formula; space group; method; onset of direct absorption at 1 per μm [eV]; calculated onset above band gap [eV]; onset of direct absorption at 10 per μm [eV]; direct absorption at 589 nm [per μm]; efficiency of an ideal solar cell 0.5 μm thick by direct absorption [%]
C13H13NO3; P-1, triclinic; r2SCAN+rVV10 shifted to the HSE06 gap; 3.76; 0.03; 3.91; 0.00; 0.4
LuB6O9(OH)3; R3c; r2SCAN shifted to the HSE06 gap; 8.45; 0.53; 8.95; 0.00; 0.0
Ag2TeF6; P4_2/mnm, tetragonal; r2SCAN shifted to the HSE06 gap; 4.44; 0.41; 4.49; 0.00; 0.0
CsCuBeS2; Cmme; r2SCAN shifted to the HSE06 gap; 3.08; 0.22; 4.05; 0.00; 4.1
CsZn2(BO3)Cl2; R32, rhombohedral; r2SCAN shifted to the HSE06 gap; 6.02; 0.38; 6.78; 0.00; 0.0
C6H16Br4Cu2N2; P2_1/c, monoclinic; r2SCAN+rVV10 shifted to the HSE06 gap; 4.07; 0.06; 4.48; 0.00; 0.0
Mg6NiMnO8; P4/mmm, tetragonal; r2SCAN+U shifted to the HSE06 gap; 3.60; 0.31; 5.74; 0.00; 0.6
HgB12H12; C2/c; r2SCAN shifted to the HSE06 gap; 3.61; 0.04; 4.05; 0.00; 0.9